First-principles data

Formula  Case  Functional  net spin moment [μB/atom]
MnSb4  (110) surface slab, ~8 Å thick, outermost Sb replaced by P  GGA-PBE  0.69